First-principles data

| formula | space group | case | method | lattice constant a [Å] | lattice constant c [Å] | mean distance from the doped site to its 7 nearest neighbours [Å] | change in volume per atom [%] |
|---|---|---|---|---|---|---|---|
| Ca4In4SbAs3 | R3m | P substituting for Sb, 1 in 4 | PBEsol | 8.311 | 16.42 | 2.932 | -1.220 |